First-principles data

r2SCAN predicts that A15 Nb3Ir has a density of states N(E) averaged over approximately E_F ± 0.4 eV of 0.668 states/eV per atom.